Computed values

Compound	Space group	Case	Method	Result
cubic AsGa	-	Ta-for-Ga substitution (Ta_Ga)	DD-RSH-CAM	zero phonon line (electron capture at charge +1) 0.91 eV; relaxation energy (electron capture at charge +1) 0.12 eV; mean phonon energy (electron capture at charge +1) 27 meV; lower bound on the Huang Rhys factor (electron capture at charge +1) 4.4; classical barrier to nonradiative capture (electron capture at charge +1) 1.35 eV; emission peak if radiative (electron capture at charge +1) 0.80 eV
As2SrZn2	No. 164	Fe-for-Zn substitution (Fe_Zn)	r2SCAN with HSE06 band edges	zero phonon line (hole capture at charge -1) 0.85 eV; relaxation energy (hole capture at charge -1) 0.21 eV; mean phonon energy (hole capture at charge -1) 20 meV; lower bound on the Huang Rhys factor (hole capture at charge -1) 10.1; classical barrier to nonradiative capture (hole capture at charge -1) 0.51 eV; emission peak if radiative (hole capture at charge -1) 0.65 eV